First-principles data

## cubic Si4Ge3C (P-43m, #215)
RPBE results
remark: doubtful: it includes the strain energy of another functional's geometry
mixing energy relative to SiC and SiGe in the F-43m structure: 272.1 meV/atom